- Na2PdH2 (I4/mmm, #139): DFT-r2SCAN volume 14.1 Å³ per atom
- Cd2ZnS3 (Imm2): a model fitted to full electron-phonon transport (PBEsol, on bands fitted to HSE06's) best power factor with electrons, as a mean over directions, by a model fitted to full matrix elements 4.0 μW/(cm K²)
- CdIn4P4S (R3m, #160): DFT-HSE06 calculated band gap 1.30 eV
- PbHf(BO3)2 (R-3): Boltzmann equation in the hybrid HSE06 share of the lattice thermal conductivity that is tunnelling between modes at 300 K by the Boltzmann equation in HSE06 12.99 %, ratio of the best direction's lattice thermal conductivity to the worst's at 300 K by the Boltzmann equation in HSE06 1.62, lattice thermal conductivity in its worst direction at 300 K by the Boltzmann equation in HSE06 1.53 W/(m K), mean width of the phonons, as a share of their frequency, in HSE06 at 300 K 3.4 %, mean lattice thermal conductivity in HSE06 at 300 K 2.16 W/(m K)
- Sr4Te3 (Pm-3m): rev-vdW-DF2 density 4.22 g/cm³, energy above competing phases 101 meV/atom, states at Fermi level 0.28 per eV per atom
- CaCu2O4 (I41/a, #88), (211) facet: r²SCAN+U surface energy 1.39 J/m²
- TmGaO3 (Pnma), temperature: 300, grain: 20: Boltzmann equation in r²SCAN mean lattice thermal conductivity at 300 K by the Boltzmann equation in r2SCAN 6.51 W/(m K), lattice thermal conductivity in its worst direction at 300 K by the Boltzmann equation in r2SCAN 6.23 W/(m K), ratio of the best direction's lattice thermal conductivity to the worst's at 300 K by the Boltzmann equation in r2SCAN 1.09, mean width of the phonons, as a share of their frequency, at 300 K by the Boltzmann equation in r2SCAN 2.26 %, share of the lattice thermal conductivity that is tunnelling between modes at 300 K by the Boltzmann equation in r2SCAN 7.84 %, mean lattice thermal conductivity in r2SCAN at 300 K in grains of 20 nm 2.93 W/(m K)
- InGe3C3N (Pm, #6), (001) facet: DFT-r2SCAN (remark: may be polar) surface energy 1.80 J/m²
- Y3PtO (Cmcm): DFT-r2SCAN net moment 0.00 μB per atom
- InSiSe3 (P-31m), temperature: 300, mass of: Se, mass: 32.1: Boltzmann equation in r²SCAN+rVV10, with Se's mass set to 32.1 share of the lattice thermal conductivity that is tunnelling between modes at 300 K by the Boltzmann equation in r2SCAN, with one element's mass changed 3.39 %, share of the heat-carrying phonons' scattering that is by four-phonon collisions at 300 K by the Boltzmann equation in r2SCAN, with one element's mass changed 6.3 %, free path beyond which half of the heat is carried at 300 K by the Boltzmann equation in r2SCAN, with one element's mass changed 91.0 nm, lattice thermal conductivity along a at 300 K by the Boltzmann equation in r2SCAN, with one element's mass changed 4.90 W/(m K), lattice thermal conductivity along b at 300 K by the Boltzmann equation in r2SCAN, with one element's mass changed 4.90 W/(m K), lattice thermal conductivity along c at 300 K by the Boltzmann equation in r2SCAN, with one element's mass changed 2.16 W/(m K)
- NaBiTe2 (Fd-3m): r²SCAN+rVV10 net moment 0.00 μB per atom
- Al6WO12 (R-3): DFT-r2SCAN density 5.19 g/cm³, energy above competing phases 137 meV/atom, cohesive energy 6.31 eV/atom